Computed values

| formula | space group | case | functional | remark | result |
|---|---|---|---|---|---|
| zinc-blende Ge0.5Si0.5 | - | antimony at the germanium position, ordered cell, defect charge +1, defect density 1e20 cm⁻³, scattering by free carriers not included | HSE06 (partly with r²SCAN force constants) + T-matrix and Boltzmann transport | the same calculation in r2SCAN missed its lab check on dopants that give free carriers; the real, disordered material conducts heat much less well | lattice thermal conductivity (T = 300 K, boundary mean free path Λb = 20 nm) 9.21 W/m·K; lattice thermal conductivity (T = 300 K, boundary mean free path Λb = 100 nm) 21.6 W/m·K; lattice thermal conductivity (T = 300 K, boundary mean free path Λb = 1000 nm) 44.3 W/m·K |
| gas-phase YH2 fragmenting into YH and atomic hydrogen | - | - | ωB97M-V//ωB97X-D3(BJ) | not checked against measurements | dissociation energy at 0 K 2.58 eV |
| wurtzite gallium(III) nitride | - | hafnium at the gallium position, defect charge +1, conc. 1E20 cm-3, w/o free-carrier scattering, directional avg. | r²SCAN + T-matrix and Boltzmann transport | this method missed its lab check on dopants that give free carriers; the defect's scattering is probably a little low | lattice thermal conductivity (T = 300 K, boundary mean free path Λb = 20 nm) 16.8 W/m·K; lattice thermal conductivity (T = 300 K, boundary mean free path Λb = 100 nm) 36.7 W/m·K; lattice thermal conductivity (T = 300 K, boundary mean free path Λb = 1000 nm) 63.7 W/m·K |
| AlCp adsorbed on Al-terminated θ-CuAl2(001) | - | - | detailed balance with unit sticking on r²SCAN+rVV10//rev-vdW-DF2 | the same calculation in rev-vdW-DF2 missed its lab check on binding energies | log10(kd/s⁻¹) for desorption at 200 °C 0.1; log10(kd/s⁻¹) for desorption at 300 °C 2.8; log10(kd/s⁻¹) for desorption at 400 °C 4.7 |
| gas-phase dissociation SrMe2⁺ → SrMe⁺ + CH3 | - | - | ωB97M-V//ωB97X-D3(BJ) | not checked against measurements | 0 K dissociation energy 0.48 eV |
| hafnium mononitride | Fm-3m | Pt solute, chemical-potential range limited by precipitation of the pure elements or by vacancies forming spontaneously, without other compounds as competing phases | DFT-r2SCAN | not checked against measurements | Q_int (equilibrium, Hf-rich, from the most stable site) 8.18 eV; Q_int (equilibrium, N-rich, from the most stable site) 7.69 eV |
| bare Pt(111) | - | one impact of a neutral 4 eV Xe atom, incident at 45° from the normal, on a line that passes 0.97 Å from Pt at the top and 1.34 Å from Pt at the top, slab at 0 K | r²SCAN molecular dynamics | one trajectory, not a mean | final kinetic energy of the remaining atoms after 455 fs 0.44 eV; ΔPE at the last time step (455 fs) 0.70 eV; heat carried away to the surrounding material via damping during the entire 455 fs simulation 0.33 eV |
| isolated neutral Ga–Br diatomic system | - | lowest electronic state found, positive when Br carries the partial positive charge | scalar-relativistic r²SCAN | - | dipole moment with the atoms 2 Å apart 0.05 D |